{"formula": "La8Sb5Te", "sg": "#82", "case": "Mo-on-Sb substitution (site 2 of 2), substituted fraction x = 1/10", "xc": "DFT-r2SCAN", "substitution energy E_sub [eV]": 4.4}
{"formula": "hexagonal CW", "case": "vanadium-on-W substitution, substituted fraction x = 1/18", "xc": "SevenNet-0 (machine-learned potential)", "substitution energy E_sub [eV]": -0.8}
{"formula": "AlB2-type MgB2", "sg": "P6/mmm", "case": "As substituting for Mg, 1 in 18", "xc": "PET-OMAD-S (machine-learned potential)", "substitution energy E_sub [eV]": 2.1}
{"formula": "Mo3S6Se2Ta", "sg": "#187", "case": "Cl-on-Se substitution, substituted fraction x = 1/8", "xc": "HSE06+D3(BJ)", "substitution energy E_sub [eV]": -1.3}